First-principles data

compound & case & theory & remark & electron-impact TICS at 70 eV [Å²] & electron-impact TICS at 100 eV [Å²] & electron-impact TICS at 200 eV [Å²] & electron-impact TICS at 500 eV [Å²] & electron-impact TICS at 1000 eV [Å²] \\
\hline
gaseous CrH2 & name: chromium dihydride & binary-encounter-Bethe (BEB) theory on G0W0 levels//ωB97X-D3(BJ) & not checked against measurements & 5.48 & 5.37 & 4.45 & 2.77 & 1.73 \\
gaseous SbH2(iPr) & name: dihydrido(isopropyl)antimony & binary-encounter-Bethe (BEB) theory on G0W0 levels//ωB97X-D3(BJ) & not checked against measurements & 14.8 & 13.9 & 10.5 & 5.94 & 3.55 \\
gaseous Te(OH)2 & name: dihydroxotellurium & binary-encounter-Bethe (BEB) theory on G0W0 levels//ωB97X-D3(BJ) & not checked against measurements & 9.06 & 8.80 & 7.01 & 4.15 & 2.52 \\
gaseous 4-NCC6H4NH2 & name: 4-aminobenzonitrile & binary-encounter-Bethe (BEB) theory on G0W0 levels//ωB97X-D3(BJ) & not checked against measurements & 18.9 & 18.5 & 14.8 & 8.75 & 5.32 \\
gaseous RuCl3 & name: ruthenium trichloride & binary-encounter-Bethe (BEB) theory on G0W0 levels//ωB97X-D3(BJ) & not checked against measurements & 15.4 & 14.9 & 11.7 & 6.86 & 4.14 \\
gaseous TiCl2I & name: dichloroiodotitanium & binary-encounter-Bethe (BEB) theory on G0W0 levels//ωB97X-D3(BJ) & not checked against measurements & 15.5 & 14.6 & 11.2 & 6.38 & 3.83 \\
gaseous GeH3(SH) & name: (sulfanyl)germane & binary-encounter-Bethe (BEB) theory on G0W0 levels//ωB97X-D3(BJ) & not checked against measurements & 9.08 & 8.39 & 6.16 & 3.39 & 2.00 \\
gaseous WBr & name: tungsten monobromide & binary-encounter-Bethe (BEB) theory on G0W0 levels//ωB97X-D3(BJ) & not checked against measurements & 11.5 & 10.7 & 7.99 & 4.50 & 2.68 \\
gaseous GeH(OH)2 & name: hydridodihydroxogermanium & binary-encounter-Bethe (BEB) theory on G0W0 levels//ωB97X-D3(BJ) & not checked against measurements & 7.75 & 7.66 & 6.25 & 3.75 & 2.29 \\
gaseous AlCl2(NMe2) & name: dichloro(dimethylamido)aluminium & binary-encounter-Bethe (BEB) theory on G0W0 levels//ωB97X-D3(BJ) & not checked against measurements & 17.6 & 16.9 & 13.1 & 7.56 & 4.54 \\
gaseous SnH3(NHMe) & name: trihydrido(methylamido)tin & binary-encounter-Bethe (BEB) theory on G0W0 levels//ωB97X-D3(BJ) & not checked against measurements & 11.0 & 10.5 & 8.00 & 4.56 & 2.73 \\
gaseous InH2Me & name: dihydrido(methyl)indium & binary-encounter-Bethe (BEB) theory on G0W0 levels//ωB97X-D3(BJ) & not checked against measurements & 8.66 & 8.39 & 6.74 & 4.07 & 2.51 \\